First-principles data

Calculations on NbW5B3 [Ima2] with r2SCAN+rVV10 yield a density of 15.52 g/cm³, an energy above competing phases of 51 meV/atom, a cohesive energy of 7.85 eV/atom and a states at Fermi level of 0.49 per eV per atom.